According to r2SCAN+rVV10, a-Al$_{0.7}$Hf$_{0.19}$Ti$_{0.11}$O$_{1.65}$ (remark: a learned potential made the glass) has a density ρ of 4.747 g cm⁻³, a Young's modulus of 153 GPa, an average cation coordination number of 5.05, a bond length (mean) of 1.893 Å and an energy of formation of -3.34 eV/atom.
At the r2SCAN with HSE06's shift level, amorphous Si68Al16Zr16 oxide (remark: a learned potential made the glass) shows a computed E$_{Tauc}$ of 5.99 eV and a n (λ = 633 nm) of 1.570.
At the HSE06 level, a-Mg$_{0.5}$Si$_{0.4}$Al$_{0.1}$O$_{1.45}$ (remark: a learned potential made the glass) shows a computed bandgap with tail states of 5.30 eV.
According to HSE06, a-Ge$_{16}$S$_{84}$ (remark: a learned potential made the glass) has a computed gap without tail states of 3.28 eV.
According to r2SCAN with HSE06's shift, amorphous Ge32Te38Se30 (remark: a learned potential made the glass; this method failed a lab check: Tauc gap, between like materials) has a computed E$_{Tauc}$ of 0.884 eV.
At the r2SCAN with HSE06's shift level, a-Sb$_{12}$Se$_{54}$Si$_{19}$Te$_{15}$ (remark: a learned potential made the glass; this method failed a lab check: Tauc gap, between like materials) shows a computed E$_{Tauc}$ of 1.60 eV.
At the r2SCAN level, amorphous In56Zn36Ge8 oxide (remark: a learned potential made the glass) shows a low-frequency dielectric constant of 15.2.
At the r2SCAN with HSE06's shift level, a-In$_{0.5}$Ga$_{0.26}$Zn$_{0.15}$Si$_{0.09}$O$_{1.47}$ (remark: a learned potential made the glass) shows a n (λ = 633 nm) of 1.998.
According to r2SCAN+rVV10, amorphous As29Si12Se59 (remark: a learned potential made the glass) has a density ρ of 3.997 g cm⁻³, a Young's modulus of 14.8 GPa, a CN_avg of 2.53, a bond length (mean) of 2.378 Å and an energy of formation of -0.174 eV/atom.
At the r2SCAN with HSE06's shift level, a-Ge$_{24}$S$_{39}$Sb$_{37}$ (remark: a learned potential made the glass) shows a n (λ = 1550 nm) of 4.049.
At the r2SCAN with HSE06's shift level, a-Sn$_{0.53}$Ga$_{0.25}$In$_{0.22}$O$_{1.765}$ (remark: a learned potential made the glass) shows a n (λ = 633 nm) of 2.054.
At the r2SCAN+rVV10 level, a-As$_{22}$S$_{19}$Sb$_{18}$Se$_{41}$ (remark: a learned potential made the glass) shows a density ρ of 4.454 g cm⁻³, a Young's modulus of 17.8 GPa, a CN_avg of 2.44, a bond length (mean) of 2.481 Å and an energy of formation of -0.114 eV/atom.